Simulation summary

At the r²SCAN+rVV10 level, monoclinic Tl$_{2}$Li$_{3}$Br$_{5}$ [C2/m, No. 12] shows an average electron effective mass of 0.64 m₀.
At the r²SCAN level, tetragonal Ir$_{5}$Rh$_{4}$ [I4/mmm, No. 139] shows a formation energy per atom of 0.0 eV/atom.
According to r²SCAN, ScHf4Zr4 [I4/mmm] has an interband contribution to ε$_{2}$ at 3 eV of 12 and an interband contribution to ε$_{2}$ at 5 eV of 7.7.
According to HSE06, monoclinic Cr$_{2}$P$_{2}$O$_{7}$ [C2/m, No. 12] has a calculated minimum direct energy gap of 4.24 eV.
According to r²SCAN, orthorhombic AuAg$_{4}$F$_{5}$ [Immm, No. 71] has a bulk modulus of 66 GPa.
At the r²SCAN level, cubic Al$_{16}$Pt$_{7}$Ti$_{6}$ [Fm-3m, No. 225] shows a DOS(E$_{F}$) of 0.32 per eV per atom.
According to r²SCAN + SOC, monoclinic HfCu$_{2}$Se$_{3}$ [P2$_{1}$/m, No. 11] has a r2SCAN+SOC band gap of 0.58 eV.
According to r²SCAN+rVV10, Sn2SbTe [I41/amd] has an interband contribution to ε$_{2}$ at 0.5 eV of 51, an interband contribution to ε$_{2}$ at 0.75 eV of 28, an interband contribution to ε$_{2}$ at 1 eV of 22, an interband contribution to ε$_{2}$ at 1.25 eV of 58, an interband contribution to ε$_{2}$ at 1.5 eV of 64 and an interband contribution to ε$_{2}$ at 2 eV of 31.
At the r²SCAN level, tetragonal AlTaIr$_{2}$ [P4/mmm, No. 123] shows an interband contribution to ε$_{2}$ at 0.5 eV of 12, an interband contribution to ε$_{2}$ at 0.75 eV of 6.9, an interband contribution to ε$_{2}$ at 1 eV of 2.7, an interband contribution to ε$_{2}$ at 1.25 eV of 2.5, an interband contribution to ε$_{2}$ at 1.5 eV of 4.8 and an interband contribution to ε$_{2}$ at 2 eV of 17.
According to r²SCAN, rhombohedral Co$_{2}$Fe$_{3}$ [R-3m, No. 166] has a relative change in magnetic moment per unit volumetric strain, (dM/M)/(dV/V) of 0.42 and an incompressibility K of 195 GPa.
At the r²SCAN level, rhombohedral IrFe$_{6}$Ge [R-3m, No. 166] shows an unscreened free-electron (Drude) plasma energy of 5.11 eV, a minimum unscreened ħω_p over polarizations of 4.80 eV, an energy of the lowest plasmon mode of 16.46 eV, a localised surface plasmon Q factor (−ε$_{1}$/ε$_{2}$) for 633 nm light of 0.23, a solar absorptivity of the opaque material of 37 % and a T$_{lum}$ (film thickness 10 nm) of 23 %.
At the r²SCAN level, DyH3 [P-3c1] shows a smallest hydrogen–hydrogen separation d$_{min}$ of 2.12 Å and a shortest Dy–H distance of 2.13 Å.
At the r²SCAN level, tetragonal AgCa$_{4}$O$_{5}$ [I4/m, No. 87] shows a silver site moment of 0.05 μB.
At the r²SCAN level, tetragonal AuPt$_{4}$Ba$_{2}$As$_{3}$ [P-4m2, No. 115] shows a Ba 5d projected DOS at the Fermi level (states/eV per Ba atom) of 0.33, a Pt 5d projected DOS at the Fermi level (states/eV per Pt atom) of 0.39, an Au 5d projected DOS at the Fermi level (states/eV per Au atom) of 0.11, an As 4s projected DOS at the Fermi level (states/eV per As atom) of 0.042 and an As 4p projected DOS at the Fermi level (states/eV per As atom) of 0.44.
According to r²SCAN+rVV10, the Mössbauer hyperfine parameters of 119Sn in monoclinic SnK$_{2}$Te$_{2}$S [C2/m, No. 12] has a Sn isomer shift relative to CaSnO$_{3}$ or SnO$_{2}$ of 1.63 mm/s, a QS(Sn) of 1.05 mm/s, a principal component of the electric field gradient at the tin site of -11.3 ×10²¹ V/m² and a quadrupole asymmetry parameter for tin of 0.86.
According to r²SCAN shifted to the HSE06 gap, rhombohedral HfSr$_{4}$O$_{6}$ [R-3c, No. 167] has a zero-frequency electronic refractive index of 1.88, an electronic part of the relative permittivity (ε$_{el}$) of 3.55, a n at 589 nm of 1.92, a birefringence Δn at long wavelengths of 0.035, a Δn(589 nm) of 0.038 and an Abbe no. of 39.